DFT results

We ran PET-OMAD-S (machine-learned potential) on Ca2AgGe (Amm2, no. 38) and found that its E_f is -0.45 eV/atom.